Simulation summary

r2SCAN+rVV10 run on rhombohedral Cs3PaPm3S8 (R-3m) (remark: 4f levels left out) finished: calculated band-gap energy = 0.3 eV
hybrid DFT (HSE06) run on C28H28CoN2O12 (P-1) finished: calculated band-gap energy = 3.2 eV
DFT (r2SCAN) run on V3CoRh6 (P21/m) finished: calculated band-gap energy = 0.0 eV
r2SCAN+rVV10 run on orthorhombic C5H4O3N2 (Cmc21) finished: calculated band-gap energy = 3.2 eV